Computed values

Si7C4Ge3 (space group R3m); PET-MAD-S 1.6 (machine-learned potential); lowest zone-centre optic mode frequency (negative when imaginary): 62.84 cm⁻¹
Be (space group P6₃/mmc), -0.8% biaxial strain in the (0001) plane; PET-MAD-S 1.6 (machine-learned potential); lowest zone-centre optic mode frequency (negative when imaginary): 466.1 cm⁻¹
SbNbC₂ (space group P6₃mc); PET-MAD-S 1.6 (machine-learned potential) (remark: doubtful: it relaxed to a cell whose proportions differ from the given one's by over 8%); lowest zone-centre optic mode frequency (negative when imaginary): 31.67 cm⁻¹
ilmenite-type ZnSnO₃, +1.5% biaxial strain in the (0001) plane; PET-OMat-S (machine-learned potential); lowest zone-centre optic mode frequency (negative when imaginary): 102.2 cm⁻¹
WMoS₂Te₂ (space group P6̄m2), at 2 GPa; MACE-MPA-0+D3(BJ) (machine-learned potential); lowest zone-centre optic mode frequency (negative when imaginary): 20.49 cm⁻¹
In₂AlSb₃ (space group P3m1); PET-MAD-S 1.6+D3(BJ) (machine-learned potential); lowest zone-centre optic mode frequency (negative when imaginary): 33.36 cm⁻¹
TaNbSe₅ (space group Pm); SevenNet-0 (machine-learned potential); lowest zone-centre optic mode frequency (negative when imaginary): -50.10 cm⁻¹
NiSi (space group Pmmn), -0.75% uniaxial strain along [100]; PBEsol; lowest zone-centre optic mode frequency (negative when imaginary): 177.1 cm⁻¹
PdNiSi (space group F4̄3m); PBE; lowest zone-centre optic mode frequency (negative when imaginary): 195.5 cm⁻¹
4H-SiC (space group P63mc), at 15 GPa; PBE; lowest zone-centre optic mode frequency (negative when imaginary): 190.2 cm⁻¹; average ε_∞: 6.978; vs experimental value: SiC (4H, P63mc) at ambient pressure: electronic permittivity 6.78 (along c)
LiAlHf2O6 (space group Pmm2); MACE-MPA-0 (machine-learned potential); lowest zone-centre optic mode frequency (negative when imaginary): -261.3 cm⁻¹
ordered Sn₀.₅Ge₀.₅O₂ (space group Cmmm), -0.75% uniaxial strain along [010]; PBE; lowest zone-centre optic mode frequency (negative when imaginary): 119.7 cm⁻¹
D022 TaAl₃, +2% uniaxial strain along [001]; PET-OMat-S (machine-learned potential); lowest zone-centre optic mode frequency (negative when imaginary): 156.8 cm⁻¹
cinnabar-type HgSe, +4.5% biaxial strain in the (10-10) plane; PBEsol; lowest zone-centre optic mode frequency (negative when imaginary): 20.85 cm⁻¹
ordered Mg₀.₅Zn₀.₅O (space group P3m1); MACE-MPA-0 (machine-learned potential); lowest zone-centre optic mode frequency (negative when imaginary): 128.2 cm⁻¹
BAlAsSb (space group R3m); PBE; lowest zone-centre optic mode frequency (negative when imaginary): 78.14 cm⁻¹